BaAgAuSnSe4 in C2, #5 was studied in r²SCAN+rVV10, where its hole effective mass at 17° from the normal to the bc plane equals 0.22 m_0, its b-axis hole mass m_h,b equals 0.53 m_0 and its m_h* (17° from c) equals 0.70 m_0.
NaNi4(PO4)3 in Pnnm, #58 was studied in r²SCAN+U, where its hole effective mass along the c axis equals 0.90 m_0.